Simulation summary

[HSE06 ΔSCF on r2SCAN+rVV10 geometries] dried a-SiO2 with strained, exposed Si atoms and 1.4 free OH groups per nm², C atom (in C6H18MoN3; bonded to 3 H and N; one of 6 alike) of reacted Mo(NMe2)4 (split into C6H18MoN3 (on O) and C2H6N (on Si)), 0.69 nm⁻² coverage (remark: its lab check passed, but had no case like this; one small patch, and a learned potential made the glass; the surface is metastable, as it has a lower form; other products may be lower): core-level C 1s binding energy (from the vacuum level of the adsorbate-free surface, calibrated to one measured line) = 290.54 eV
[transition-state theory on rev-vdW-DF2//r2SCAN+rVV10] bare (110) face of molybdenum, H2 adsorbed, A = 1.12 nm², P = 10 Pa (remark: this method missed its lab check on desorption): log10 of the equilibrium fractional coverage by the intact molecule, ignoring reactions (250 °C) = -5.9
[CCSD(T)//ωB97X-D3(BJ)] BH(NH2)⁺ + H + 2e⁻ channel in electron ionization of gaseous BH2(NH2) (remark: not checked against measurements): thermochemical threshold energy at 0 K = 11.44 eV
[r2SCAN meta-GGA] Cu substituting for Co at the coincidence interface of Si-terminated CoSi2(111) with β-Si3N4(0001), substitutional at the most loosely packed Co site, 0.49 nm² per solute, 4:1 supercell matching, rotation 0°, in-plane strain in Si3N4 of -1.2% and -1.2% (remark: not checked against measurements; an idealized interface, with no sites tried inside the Si3N4): segregation energy from a substitutional site in bulk CoSi2 (negative if bound) = -0.49 eV